| Crystal | System | Theory | Remark | Energy of the segregated solute minus that of the solute on a substitutional site in bulk Rh [eV] |
|---|---|---|---|---|
| Ta segregant at the N-terminated Rh(111)/TiN(111) coincidence interface | solute occupying an Rh site 1.0 Å from the interface plane, one per 1.00 nm², surface cells matched 16:13, rotated by 13.9°, TiN strained -0.4% and -0.4% | r²SCAN | not checked against measurements; an idealized interface, with no sites tried inside the TiN | -0.14 |